First-principles data

## MnSn4Te5 (I4), neutral Te vacancy (next to 2 Mn and 4 Sn), 30-atom cell, from the pure elements
DFT-r2SCAN results
remark: not the ground state; doubtful: it includes the strain energy of another functional's geometry
defect formation energy: 2.13 eV

## ZrPd₁₄Au (No. 123), neutral O in an interstitial position (Oᵢ), 32 atoms per supercell, pure elements as reference
r2SCAN+rVV10 results
defect formation energy: 0.10 eV

## NaAuS₂O₈ (No. 14), neutral vacancy on the O sublattice (V_{O}) (site 1 of 4), 48 atoms per supercell, pure elements as reference
WC results
remark: doubtful: it includes the strain energy of another functional's geometry
defect formation energy: 2.10 eV

## Au₆Cu (No. 123), neutral vacancy on the Au sublattice (V_{Au}) (10-fold site), 28-atom supercell, Cu-rich conditions
DFT-PBEsol results
defect formation energy: 1.13 eV